Simulation summary

LDA predicts that C24H16S2 (P2_1/c) (P = 0.5 GPa) has a m_h* (harmonic average over directions) of 2.330 m_e.

PBEsol predicts that La2Co17 (R-3m) has an E_form of 0.0 eV/atom.

r2SCAN+rVV10 gives Lu3PdNi2 (P4/mmm) (-2% equibiaxial strain in (100)) a calculated bandgap of 0.0 eV.

PET-MAD-S 1.6 (machine-learned potential) gives Ba2SnTe3 (C2/c) (at 3 GPa) a volume of 37 Å3/atom.

r2SCAN gives Cs8SeSTe2 (P2/m) a calculated smallest direct gap of 2.135 eV.

HSE06+D3(BJ) predicts that C23H11F5O2S2 (P-1) (P = 2 GPa) (remark: doubtful: the cell isn't fully relaxed) has a lowest zone-center optical phonon frequency (negative if imaginary) of 42.15 1/cm.

LDA gives Sr2Pt3ZnSb4 (P-4m2) a density of electronic states g(E) within roughly 0.2 eV on either side of the Fermi level of 0.309 states/eV per atom.

r2SCAN gives Hg2SnSiAs4 (I-42m) a unit-cell edge length a of 5.858 Å, a unit-cell edge length c of 12.27 Å, a theoretical density of 6.687 g/cm^3 and an average nearest-neighbour interatomic distance of 2.486 Å.

HSEsol predicts that MgCu2SiSSe3 (Cm) (Cm order with 67% unlike pairs) has a calculated bandgap of 2.1 eV.

r2SCAN predicts that TiNbCu4Al2 (P4/mmm) (+2% equibiaxial strain in (001)) (remark: doubtful) has a strain energy of 4.788 meV atom⁻¹.

PBEsol gives VRuCoCd (P4mm) (remark: without LO-TO splitting) an ω_max(Γ) of 274 1/cm.

r2SCAN gives CrFe5Al2 (I4/mmm) (remark: doubtful: it relaxed to a cell whose proportions differ from the given one's by over 8%) a volume of 12 Å3/atom.

r2SCAN predicts that In4CdS3 (P2/c) has a volume of 24 Å3/atom.

PBEsol predicts that TiWN2 (P3m1) (uniaxial [1-100] strain of -0.8%) has a density of electronic states g(E) within roughly 0.2 eV on either side of the Fermi level of 0.608 states/eV per atom, a strain energy of 0.421 meV atom⁻¹ and a σ (uniaxial, tension positive) of -1.286 GPa.

MACE-MPA-0 (machine-learned potential) gives SnMo3Se2Te6 (P3m1) (remark: doubtful: it includes the strain energy of another functional's geometry) an E_form of -0.3 eV/atom.

PBEsol predicts that Sc2MnAgC (P4/mmm) (remark: not the ground state) has an E_form of -0.3 eV/atom.

PET-OMat-S (machine-learned potential) gives Ag4Cd4Bi (I4/mmm) a volume of 21 Å3/atom.

HSE06 predicts that BaGe3S4 (Cmmm) has a calculated smallest direct gap of 1.016 eV.

PET-OMat-S (machine-learned potential) predicts that CoCu3Al6 (P3m1) has an E_form of -0.3 eV/atom.

N12-SX predicts that Pb2HgSn3S6 (C2/m) has a calculated bandgap of 0.7 eV.

PBEsol+SOC gives KGdTe4 (P4/nbm) a net spin moment of 1.1 Bohr magnetons per atom.

HSE06 predicts that Cs2CeBr6 (P-3m1) has a volume of 40 Å3/atom.

HSE06 gives In3S4 (C2/m) an E_form of -0.6 eV/atom.

LDA gives Zr2MnZn (P4/mmm) (at 2.5 GPa) a density of electronic states g(E) within roughly 0.2 eV on either side of the Fermi level of 0.741 states/eV per atom and a mean Fermi speed of 3.644 10⁵ m/s.